{"compound": "gold titanium telluride (Au₂TiTe₆)", "space_group": "P-3m1", "method": "a learned potential, on slabs that it relaxed and DFT didn't", "area-weighted surface energy of the Wulff shape (MLIP-relaxed slabs, no DFT relaxation) [J/m^2]": 0.37, "fractional contribution of the dominant facet family to the Wulff surface area, using MLFF-relaxed rather than DFT-relaxed slabs [%]": 46, "equilibrium morphology flatness from MLFF-optimised slabs without DFT re-optimisation": 1.39, "equilibrium morphology elongation (slabs optimised with an ML potential, not with DFT)": 1, "sphericity of the equilibrium crystal shape from slabs relaxed with a machine-learning potential rather than DFT": 0.88}
{"compound": "1T-nickel ditelluride", "space_group": "P-3m1", "system": "face: (0 0 1)", "method": "a learned potential, on slabs that it relaxed and DFT didn't", "area-weighted surface energy of the Wulff shape (MLIP-relaxed slabs, no DFT relaxation) [J/m^2]": 0.54, "fractional contribution of the dominant facet family to the Wulff surface area, using MLFF-relaxed rather than DFT-relaxed slabs [%]": 31, "equilibrium morphology flatness from MLFF-optimised slabs without DFT re-optimisation": 1.64, "equilibrium morphology elongation (slabs optimised with an ML potential, not with DFT)": 1, "sphericity of the equilibrium crystal shape from slabs relaxed with a machine-learning potential rather than DFT": 0.89, "{001} contribution to the surface area of the equilibrium crystal shape (ECS), from slabs optimized with an ML potential rather than DFT [%]": 28}
{"compound": "hafnium vanadium silicide (HfVSi)", "space_group": "Pnma", "method": "a learned potential, on slabs that it relaxed and DFT didn't", "area-weighted surface energy of the Wulff shape (MLIP-relaxed slabs, no DFT relaxation) [J/m^2]": 2.72, "fractional contribution of the dominant facet family to the Wulff surface area, using MLFF-relaxed rather than DFT-relaxed slabs [%]": 26, "equilibrium morphology flatness from MLFF-optimised slabs without DFT re-optimisation": 1.01, "equilibrium morphology elongation (slabs optimised with an ML potential, not with DFT)": 1.04, "sphericity of the equilibrium crystal shape from slabs relaxed with a machine-learning potential rather than DFT": 0.96}
{"compound": "barium iridium oxide (Ba₃Ir₂O₉)", "space_group": "R-3c", "method": "a learned potential, on slabs that it relaxed and DFT didn't", "area-weighted surface energy of the Wulff shape (MLIP-relaxed slabs, no DFT relaxation) [J/m^2]": 0.66, "fractional contribution of the dominant facet family to the Wulff surface area, using MLFF-relaxed rather than DFT-relaxed slabs [%]": 62, "equilibrium morphology flatness from MLFF-optimised slabs without DFT re-optimisation": 1.28, "equilibrium morphology elongation (slabs optimised with an ML potential, not with DFT)": 1, "sphericity of the equilibrium crystal shape from slabs relaxed with a machine-learning potential rather than DFT": 0.90}
{"compound": "B3 Li1 Nb8 O8", "space_group": "P-3m1", "system": "face: (0 0 1)", "method": "a learned potential, on slabs that it relaxed and DFT didn't", "area-weighted surface energy of the Wulff shape (MLIP-relaxed slabs, no DFT relaxation) [J/m^2]": 0.72, "fractional contribution of the dominant facet family to the Wulff surface area, using MLFF-relaxed rather than DFT-relaxed slabs [%]": 61, "equilibrium morphology flatness from MLFF-optimised slabs without DFT re-optimisation": 3.62, "equilibrium morphology elongation (slabs optimised with an ML potential, not with DFT)": 1, "sphericity of the equilibrium crystal shape from slabs relaxed with a machine-learning potential rather than DFT": 0.68, "{001} contribution to the surface area of the equilibrium crystal shape (ECS), from slabs optimized with an ML potential rather than DFT [%]": 61}
{"compound": "La3Co4Si2B2Br", "space_group": "I-4m2", "method": "a learned potential, on slabs that it relaxed and DFT didn't", "area-weighted surface energy of the Wulff shape (MLIP-relaxed slabs, no DFT relaxation) [J/m^2]": 1.05, "fractional contribution of the dominant facet family to the Wulff surface area, using MLFF-relaxed rather than DFT-relaxed slabs [%]": 52, "equilibrium morphology flatness from MLFF-optimised slabs without DFT re-optimisation": 2.6, "equilibrium morphology elongation (slabs optimised with an ML potential, not with DFT)": 1, "sphericity of the equilibrium crystal shape from slabs relaxed with a machine-learning potential rather than DFT": 0.80}
{"compound": "Br1 C12 Ca3 F1", "space_group": "P3m1", "method": "a learned potential, on slabs that it relaxed and DFT didn't", "area-weighted surface energy of the Wulff shape (MLIP-relaxed slabs, no DFT relaxation) [J/m^2]": 0.53, "fractional contribution of the dominant facet family to the Wulff surface area, using MLFF-relaxed rather than DFT-relaxed slabs [%]": 77, "equilibrium morphology flatness from MLFF-optimised slabs without DFT re-optimisation": 6.36, "equilibrium morphology elongation (slabs optimised with an ML potential, not with DFT)": 1, "sphericity of the equilibrium crystal shape from slabs relaxed with a machine-learning potential rather than DFT": 0.55}
{"compound": "wurtzite InP", "space_group": "P63mc", "method": "a learned potential, on slabs that it relaxed and DFT didn't", "area-weighted surface energy of the Wulff shape (MLIP-relaxed slabs, no DFT relaxation) [J/m^2]": 0.88, "fractional contribution of the dominant facet family to the Wulff surface area, using MLFF-relaxed rather than DFT-relaxed slabs [%]": 40, "equilibrium morphology flatness from MLFF-optimised slabs without DFT re-optimisation": 1, "equilibrium morphology elongation (slabs optimised with an ML potential, not with DFT)": 1.34, "sphericity of the equilibrium crystal shape from slabs relaxed with a machine-learning potential rather than DFT": 0.93}
{"compound": "C2 Si1 Zr3", "space_group": "P6₃/mmc", "method": "a learned potential, on slabs that it relaxed and DFT didn't", "area-weighted surface energy of the Wulff shape (MLIP-relaxed slabs, no DFT relaxation) [J/m^2]": 2.45, "fractional contribution of the dominant facet family to the Wulff surface area, using MLFF-relaxed rather than DFT-relaxed slabs [%]": 47, "equilibrium morphology flatness from MLFF-optimised slabs without DFT re-optimisation": 1, "equilibrium morphology elongation (slabs optimised with an ML potential, not with DFT)": 1.16, "sphericity of the equilibrium crystal shape from slabs relaxed with a machine-learning potential rather than DFT": 0.94}
{"compound": "hafnium indium boride (Hf₃InB₄)", "space_group": "P-6m2", "method": "a learned potential, on slabs that it relaxed and DFT didn't", "area-weighted surface energy of the Wulff shape (MLIP-relaxed slabs, no DFT relaxation) [J/m^2]": 2.56, "fractional contribution of the dominant facet family to the Wulff surface area, using MLFF-relaxed rather than DFT-relaxed slabs [%]": 38, "equilibrium morphology flatness from MLFF-optimised slabs without DFT re-optimisation": 1.33, "equilibrium morphology elongation (slabs optimised with an ML potential, not with DFT)": 1, "sphericity of the equilibrium crystal shape from slabs relaxed with a machine-learning potential rather than DFT": 0.94}
{"compound": "Ga2 K1 O8 Sb1 Ti1", "space_group": "P4₂/m", "method": "a learned potential, on slabs that it relaxed and DFT didn't", "area-weighted surface energy of the Wulff shape (MLIP-relaxed slabs, no DFT relaxation) [J/m^2]": 0.82, "fractional contribution of the dominant facet family to the Wulff surface area, using MLFF-relaxed rather than DFT-relaxed slabs [%]": 72, "equilibrium morphology flatness from MLFF-optimised slabs without DFT re-optimisation": 1, "equilibrium morphology elongation (slabs optimised with an ML potential, not with DFT)": 1.83, "sphericity of the equilibrium crystal shape from slabs relaxed with a machine-learning potential rather than DFT": 0.83}
{"compound": "rubidium zirconium chloride (RbZr₈Cl₈)", "space_group": "R-3m", "method": "a learned potential, on slabs that it relaxed and DFT didn't", "area-weighted surface energy of the Wulff shape (MLIP-relaxed slabs, no DFT relaxation) [J/m^2]": 0.45, "fractional contribution of the dominant facet family to the Wulff surface area, using MLFF-relaxed rather than DFT-relaxed slabs [%]": 58, "equilibrium morphology flatness from MLFF-optimised slabs without DFT re-optimisation": 3.93, "equilibrium morphology elongation (slabs optimised with an ML potential, not with DFT)": 1, "sphericity of the equilibrium crystal shape from slabs relaxed with a machine-learning potential rather than DFT": 0.70}
{"compound": "zincblende mercury selenide", "method": "a learned potential, on slabs that it relaxed and DFT didn't", "area-weighted surface energy of the Wulff shape (MLIP-relaxed slabs, no DFT relaxation) [J/m^2]": 0.30, "fractional contribution of the dominant facet family to the Wulff surface area, using MLFF-relaxed rather than DFT-relaxed slabs [%]": 57, "equilibrium morphology flatness from MLFF-optimised slabs without DFT re-optimisation": 1, "equilibrium morphology elongation (slabs optimised with an ML potential, not with DFT)": 1, "sphericity of the equilibrium crystal shape from slabs relaxed with a machine-learning potential rather than DFT": 0.93}
{"compound": "Bi8 Cs1 O1 Ru2 Ti18", "space_group": "P-3m1", "system": "face: (0 0 1)", "method": "a learned potential, on slabs that it relaxed and DFT didn't", "area-weighted surface energy of the Wulff shape (MLIP-relaxed slabs, no DFT relaxation) [J/m^2]": 0.55, "fractional contribution of the dominant facet family to the Wulff surface area, using MLFF-relaxed rather than DFT-relaxed slabs [%]": 70, "equilibrium morphology flatness from MLFF-optimised slabs without DFT re-optimisation": 4.6, "equilibrium morphology elongation (slabs optimised with an ML potential, not with DFT)": 1, "sphericity of the equilibrium crystal shape from slabs relaxed with a machine-learning potential rather than DFT": 0.64, "{001} contribution to the surface area of the equilibrium crystal shape (ECS), from slabs optimized with an ML potential rather than DFT [%]": 70}
{"compound": "Zn3V2O8", "space_group": "P4332", "method": "a learned potential, on slabs that it relaxed and DFT didn't", "area-weighted surface energy of the Wulff shape (MLIP-relaxed slabs, no DFT relaxation) [J/m^2]": 0.78, "fractional contribution of the dominant facet family to the Wulff surface area, using MLFF-relaxed rather than DFT-relaxed slabs [%]": 99, "equilibrium morphology flatness from MLFF-optimised slabs without DFT re-optimisation": 1, "equilibrium morphology elongation (slabs optimised with an ML potential, not with DFT)": 1, "sphericity of the equilibrium crystal shape from slabs relaxed with a machine-learning potential rather than DFT": 0.93}
{"compound": "intermetallic Li₁₀Ba₂Cu₁₉", "space_group": "P-6m2", "method": "a learned potential, on slabs that it relaxed and DFT didn't", "area-weighted surface energy of the Wulff shape (MLIP-relaxed slabs, no DFT relaxation) [J/m^2]": 0.60, "fractional contribution of the dominant facet family to the Wulff surface area, using MLFF-relaxed rather than DFT-relaxed slabs [%]": 59, "equilibrium morphology flatness from MLFF-optimised slabs without DFT re-optimisation": 2.87, "equilibrium morphology elongation (slabs optimised with an ML potential, not with DFT)": 1, "sphericity of the equilibrium crystal shape from slabs relaxed with a machine-learning potential rather than DFT": 0.77}
{"compound": "Rb3SrIO6", "space_group": "R-3c", "method": "a learned potential, on slabs that it relaxed and DFT didn't", "area-weighted surface energy of the Wulff shape (MLIP-relaxed slabs, no DFT relaxation) [J/m^2]": 0.50, "fractional contribution of the dominant facet family to the Wulff surface area, using MLFF-relaxed rather than DFT-relaxed slabs [%]": 76, "equilibrium morphology flatness from MLFF-optimised slabs without DFT re-optimisation": 1, "equilibrium morphology elongation (slabs optimised with an ML potential, not with DFT)": 2.87, "sphericity of the equilibrium crystal shape from slabs relaxed with a machine-learning potential rather than DFT": 0.82}
{"compound": "As1 Na3 Te3", "space_group": "P2₁3", "method": "a learned potential, on slabs that it relaxed and DFT didn't", "area-weighted surface energy of the Wulff shape (MLIP-relaxed slabs, no DFT relaxation) [J/m^2]": 0.32, "fractional contribution of the dominant facet family to the Wulff surface area, using MLFF-relaxed rather than DFT-relaxed slabs [%]": 45, "equilibrium morphology flatness from MLFF-optimised slabs without DFT re-optimisation": 1, "equilibrium morphology elongation (slabs optimised with an ML potential, not with DFT)": 1, "sphericity of the equilibrium crystal shape from slabs relaxed with a machine-learning potential rather than DFT": 0.95}
{"compound": "Ca3Ru2O7", "space_group": "Cmc21", "method": "a learned potential, on slabs that it relaxed and DFT didn't", "area-weighted surface energy of the Wulff shape (MLIP-relaxed slabs, no DFT relaxation) [J/m^2]": 1.29, "fractional contribution of the dominant facet family to the Wulff surface area, using MLFF-relaxed rather than DFT-relaxed slabs [%]": 39, "equilibrium morphology flatness from MLFF-optimised slabs without DFT re-optimisation": 1.31, "equilibrium morphology elongation (slabs optimised with an ML potential, not with DFT)": 1.01, "sphericity of the equilibrium crystal shape from slabs relaxed with a machine-learning potential rather than DFT": 0.88}
{"compound": "neodymium tantalate", "space_group": "P2₁/c", "method": "a learned potential, on slabs that it relaxed and DFT didn't", "area-weighted surface energy of the Wulff shape (MLIP-relaxed slabs, no DFT relaxation) [J/m^2]": 1.02, "fractional contribution of the dominant facet family to the Wulff surface area, using MLFF-relaxed rather than DFT-relaxed slabs [%]": 30, "equilibrium morphology flatness from MLFF-optimised slabs without DFT re-optimisation": 1.08, "equilibrium morphology elongation (slabs optimised with an ML potential, not with DFT)": 1.07, "sphericity of the equilibrium crystal shape from slabs relaxed with a machine-learning potential rather than DFT": 0.91}
{"compound": "zirconium cadmium lead boride (Zr₅Cd₄PbB₈)", "space_group": "P-6m2", "method": "a learned potential, on slabs that it relaxed and DFT didn't", "area-weighted surface energy of the Wulff shape (MLIP-relaxed slabs, no DFT relaxation) [J/m^2]": 1.03, "fractional contribution of the dominant facet family to the Wulff surface area, using MLFF-relaxed rather than DFT-relaxed slabs [%]": 69, "equilibrium morphology flatness from MLFF-optimised slabs without DFT re-optimisation": 4.19, "equilibrium morphology elongation (slabs optimised with an ML potential, not with DFT)": 1, "sphericity of the equilibrium crystal shape from slabs relaxed with a machine-learning potential rather than DFT": 0.67}
{"compound": "Ba3 Br1 Ga1 Te4", "space_group": "I4/mcm", "method": "a learned potential, on slabs that it relaxed and DFT didn't", "area-weighted surface energy of the Wulff shape (MLIP-relaxed slabs, no DFT relaxation) [J/m^2]": 0.42, "fractional contribution of the dominant facet family to the Wulff surface area, using MLFF-relaxed rather than DFT-relaxed slabs [%]": 67, "equilibrium morphology flatness from MLFF-optimised slabs without DFT re-optimisation": 1, "equilibrium morphology elongation (slabs optimised with an ML potential, not with DFT)": 1.05, "sphericity of the equilibrium crystal shape from slabs relaxed with a machine-learning potential rather than DFT": 0.92}
{"compound": "Na2ZnSi2P4", "space_group": "P-4m2", "method": "a learned potential, on slabs that it relaxed and DFT didn't", "area-weighted surface energy of the Wulff shape (MLIP-relaxed slabs, no DFT relaxation) [J/m^2]": 0.52, "fractional contribution of the dominant facet family to the Wulff surface area, using MLFF-relaxed rather than DFT-relaxed slabs [%]": 42, "equilibrium morphology flatness from MLFF-optimised slabs without DFT re-optimisation": 1.96, "equilibrium morphology elongation (slabs optimised with an ML potential, not with DFT)": 1, "sphericity of the equilibrium crystal shape from slabs relaxed with a machine-learning potential rather than DFT": 0.86}
{"compound": "C6 K2 Te5 Y4", "space_group": "P-3m1", "method": "a learned potential, on slabs that it relaxed and DFT didn't", "area-weighted surface energy of the Wulff shape (MLIP-relaxed slabs, no DFT relaxation) [J/m^2]": 0.62, "fractional contribution of the dominant facet family to the Wulff surface area, using MLFF-relaxed rather than DFT-relaxed slabs [%]": 58, "equilibrium morphology flatness from MLFF-optimised slabs without DFT re-optimisation": 2.8, "equilibrium morphology elongation (slabs optimised with an ML potential, not with DFT)": 1, "sphericity of the equilibrium crystal shape from slabs relaxed with a machine-learning potential rather than DFT": 0.74}
{"compound": "strontium copper tin phosphide (Sr₃Cu₂Sn₂P₄)", "space_group": "R-3m", "method": "a learned potential, on slabs that it relaxed and DFT didn't", "area-weighted surface energy of the Wulff shape (MLIP-relaxed slabs, no DFT relaxation) [J/m^2]": 0.55, "fractional contribution of the dominant facet family to the Wulff surface area, using MLFF-relaxed rather than DFT-relaxed slabs [%]": 51, "equilibrium morphology flatness from MLFF-optimised slabs without DFT re-optimisation": 2.28, "equilibrium morphology elongation (slabs optimised with an ML potential, not with DFT)": 1, "sphericity of the equilibrium crystal shape from slabs relaxed with a machine-learning potential rather than DFT": 0.78}
{"compound": "As3 Bi1 O9", "space_group": "P-3m1", "system": "face: (0 0 1)", "method": "a learned potential, on slabs that it relaxed and DFT didn't", "area-weighted surface energy of the Wulff shape (MLIP-relaxed slabs, no DFT relaxation) [J/m^2]": 0.63, "fractional contribution of the dominant facet family to the Wulff surface area, using MLFF-relaxed rather than DFT-relaxed slabs [%]": 42, "equilibrium morphology flatness from MLFF-optimised slabs without DFT re-optimisation": 1.47, "equilibrium morphology elongation (slabs optimised with an ML potential, not with DFT)": 1, "sphericity of the equilibrium crystal shape from slabs relaxed with a machine-learning potential rather than DFT": 0.91, "{001} contribution to the surface area of the equilibrium crystal shape (ECS), from slabs optimized with an ML potential rather than DFT [%]": 4}
{"compound": "hexagonal GST-147", "method": "a learned potential, on slabs that it relaxed and DFT didn't", "area-weighted surface energy of the Wulff shape (MLIP-relaxed slabs, no DFT relaxation) [J/m^2]": 0.33, "fractional contribution of the dominant facet family to the Wulff surface area, using MLFF-relaxed rather than DFT-relaxed slabs [%]": 40, "equilibrium morphology flatness from MLFF-optimised slabs without DFT re-optimisation": 1.79, "equilibrium morphology elongation (slabs optimised with an ML potential, not with DFT)": 1, "sphericity of the equilibrium crystal shape from slabs relaxed with a machine-learning potential rather than DFT": 0.87}
{"compound": "R-niobium pentoxide", "method": "a learned potential, on slabs that it relaxed and DFT didn't", "area-weighted surface energy of the Wulff shape (MLIP-relaxed slabs, no DFT relaxation) [J/m^2]": 0.88, "fractional contribution of the dominant facet family to the Wulff surface area, using MLFF-relaxed rather than DFT-relaxed slabs [%]": 26, "equilibrium morphology flatness from MLFF-optimised slabs without DFT re-optimisation": 1.3, "equilibrium morphology elongation (slabs optimised with an ML potential, not with DFT)": 1.17, "sphericity of the equilibrium crystal shape from slabs relaxed with a machine-learning potential rather than DFT": 0.91}
{"compound": "silver gold indium telluride (AgAuIn₂Te₄)", "space_group": "I-42m", "system": "face: (0 0 1)", "method": "a learned potential, on slabs that it relaxed and DFT didn't", "area-weighted surface energy of the Wulff shape (MLIP-relaxed slabs, no DFT relaxation) [J/m^2]": 0.37, "fractional contribution of the dominant facet family to the Wulff surface area, using MLFF-relaxed rather than DFT-relaxed slabs [%]": 81, "equilibrium morphology flatness from MLFF-optimised slabs without DFT re-optimisation": 1.36, "equilibrium morphology elongation (slabs optimised with an ML potential, not with DFT)": 1, "sphericity of the equilibrium crystal shape from slabs relaxed with a machine-learning potential rather than DFT": 0.89, "{001} contribution to the surface area of the equilibrium crystal shape (ECS), from slabs optimized with an ML potential rather than DFT [%]": 6}
{"compound": "intermetallic Y₂Mg₂Ru", "space_group": "I4/mmm", "method": "a learned potential, on slabs that it relaxed and DFT didn't", "area-weighted surface energy of the Wulff shape (MLIP-relaxed slabs, no DFT relaxation) [J/m^2]": 1.13, "fractional contribution of the dominant facet family to the Wulff surface area, using MLFF-relaxed rather than DFT-relaxed slabs [%]": 30, "equilibrium morphology flatness from MLFF-optimised slabs without DFT re-optimisation": 1.44, "equilibrium morphology elongation (slabs optimised with an ML potential, not with DFT)": 1, "sphericity of the equilibrium crystal shape from slabs relaxed with a machine-learning potential rather than DFT": 0.93}
{"compound": "CsCl-type ruthenium monosilicide", "method": "a learned potential, on slabs that it relaxed and DFT didn't", "area-weighted surface energy of the Wulff shape (MLIP-relaxed slabs, no DFT relaxation) [J/m^2]": 2.16, "fractional contribution of the dominant facet family to the Wulff surface area, using MLFF-relaxed rather than DFT-relaxed slabs [%]": 91, "equilibrium morphology flatness from MLFF-optimised slabs without DFT re-optimisation": 1, "equilibrium morphology elongation (slabs optimised with an ML potential, not with DFT)": 1, "sphericity of the equilibrium crystal shape from slabs relaxed with a machine-learning potential rather than DFT": 0.93}
{"compound": "La2 Na1 O11 Sb3", "space_group": "Pn-3", "method": "a learned potential, on slabs that it relaxed and DFT didn't", "area-weighted surface energy of the Wulff shape (MLIP-relaxed slabs, no DFT relaxation) [J/m^2]": 1.41, "fractional contribution of the dominant facet family to the Wulff surface area, using MLFF-relaxed rather than DFT-relaxed slabs [%]": 68, "equilibrium morphology flatness from MLFF-optimised slabs without DFT re-optimisation": 1, "equilibrium morphology elongation (slabs optimised with an ML potential, not with DFT)": 1, "sphericity of the equilibrium crystal shape from slabs relaxed with a machine-learning potential rather than DFT": 0.97}